First-principles data

1. 14H polytype of PbI2, two-dimensional (2D) nanosheet, 2 layers: rVV10 energy of cleavage 0.3 J/m²